First-principles data

According to r²SCAN+U+rVV10, Bi2HfNiO6 [P2_1/c] has a largest atomic moment of 1.63 μB, a magnetisation of 0.00 T and a lead of parallel spins over the best other order of -63 meV per magnetic atom.
At the r²SCAN+rVV10 level, La2TiWS6 [P21/m] shows a largest atomic moment of 0.61 μB, a magnetisation of 0.00 T, a size of the spin polarisation at Fermi level of 0.00 % and a lead of parallel spins over the best other order of -33 meV per magnetic atom.
At the r²SCAN+U level, AgLaO4Ru [Pmc2_1] shows a largest atomic moment of 1.07 μB, a magnetisation of 0.00 T and a lead of parallel spins over the best other order of -138 meV per magnetic atom.
At the PBEsol level, CoCrN2 [P-4m2] shows a largest atomic moment of 0.80 μB, a magnetisation of 0.27 T, a size of the spin polarisation at Fermi level of 19 % and a lead of parallel spins over the best other order of 9 meV per magnetic atom.